rhombohedral ScIn2AlN4 [R3m], (11-20) slab, 7.9 Å film by DFT (PBEsol) => work function 4.36 eV
Mg2ZrPt3 [P4/mmm], neutral Pt vacancy (next to 4 Mg, 4 Pt and 4 Zr), 24-atom cell, from the pure elements by DFT (r2SCAN) => formation energy 2.52 eV
monoclinic ZrCoSi [P21/m] by DFT (PBEsol) => theoretical band gap 0.00 eV
monoclinic Sb2SSeTe [P21/m] by rev-vdW-DF2 => theoretical band gap 0.00 eV
rhombohedral Al4B3P3As4 [R3m] by DFT (r2SCAN) => theoretical widest gap near the Fermi level 0.801 eV, theoretical gap between filled and empty levels 0.801 eV
α-OsP4 [P21/c], (010) slab, 18.7 Å film by hybrid DFT (HSE06) => ionization energy 5.78 eV
trigonal Ni2In3 [P-3m1], Cd_Ni, 1 in 12 by DFT (PBEsol) => density of states within about 0.4 eV of the Fermi level 0.318 states/eV per atom
GaAlNSb [Cc], neutral Sb vacancy, 40-atom cell by AK13 => net spin moment of the cell 1 μB, largest spin moment on one atom 0.204 μB
Bi2Te3-type In2Te3 [R-3m], Ta_In, 1 in 14 by DFT-LDA => density of states within about 0.4 eV of the Fermi level 0.325 states/eV per atom
trigonal NbVC [P3m1], P_C (next to 6 V), 1 in 12 by DFT (PBEsol) => substitution energy 0.75 eV
orthorhombic CsUAgSe3 [Cmcm] by hybrid DFT (HSE06) (remark: doubtful) => theoretical band gap 1.93 eV
tetragonal Co4CuGa5 [P4/mmm], (110) slab, 4.0 Å film by r2SCAN+rVV10 (remark: doubtful: it includes the strain energy of another functional's geometry) => surface energy 1.53 J/m2
Ru4Ni3 [C2/m] by DFT (PBEsol) => density of states within about 0.2 eV of the Fermi level 1.100 states/eV per atom
PbZnSeTe, Tl_Pb in a sheet, 1 in 9 by DFT (r2SCAN) => substitution energy 0.79 eV
tetragonal Li2O [P42/mnm], (101) slab, 12.4 Å film by TASK (remark: doubtful) => theoretical smallest direct gap 3.719 eV
Mo2Zn [P-3m1], (10-10) surface, 19.1 Å film by DFT-LDA => work function 4.25 eV
Cs2CoSe2F [P-3m1] by hybrid DFT (HSE06) => theoretical band gap 1.82 eV
tetragonal CaIrNiP2 [I-4m2], Te_P, 1 in 10 by DFT (r2SCAN) => lattice constant a 4.111 Å, lattice constant c 9.618 Å, mean distance from the doped site to its 5 nearest neighbours 2.764 Å, change in volume per atom 7.901 %
tetragonal Cs4PtO4 [I4/m], F_O, 1 in 16 by DFT (PBEsol) => substitution energy -1.99 eV
trigonal La9Co2Sn3 [P-3m1] by hybrid DFT (HSE06) => density of states within about 0.4 eV of the Fermi level 0.685 states/eV per atom
ScFe2CP [Cmcm] by hybrid DFT (HSE06) => density of states within about 0.4 eV of the Fermi level 0.311 states/eV per atom
tetragonal MoIr3Al2 [P4/mmm], (110) slab, 6.1 Å film by DFT (r2SCAN) => work function 4.88 eV
rhombohedral SrMg2Rh [R3m], (11-20) slab, 11.5 Å film by hybrid DFT (HSE06) => work function 3.08 eV
tetragonal Rb2SrSnTe4 [I-42m], (001) slab, 15.9 Å film by DFT (r2SCAN) => ionization energy 5.41 eV